Calculated properties

Calculations on Sc27GeN24 (P4/mmm) with DFT-r2SCAN yield a calculated density of 4.26 g/cm3, an energy above the convex hull of competing phases of 16 meV per atom, an atomization energy per atom of 6.42 eV/atom and an electronic DOS g(EF) of 0.16 per eV per atom.
With r2SCAN+U, we obtain for Ba2FeTaO6 (Fm-3m) a calculated density of 7.54 g/cm3 and an energy above the convex hull of competing phases of -44 meV per atom.